Calculated properties

| Compound | Space group | System | Method | Result |
|---|---|---|---|---|
| C$_{10}$H$_{6}$Cl$_{2}$N$_{2}$S$_{2}$ | P-1 | pressure: 4 GPa | SCAN+rVV10 | conduction-band effective mass 0.74 m_0 |
| Ag1 Mn1 O2 | P-1 | - | r²SCAN | elastic Debye temperature θ$_{D}$ 335.8 K |
| AuInGeS4 | I-4 | - | HSE06 | formation energy from the elements -0.4 eV atom⁻¹ |
| oxygen | Cmme | - | r²SCAN+D3(BJ) | ΔE relative to C2/m 131.3 meV/atom |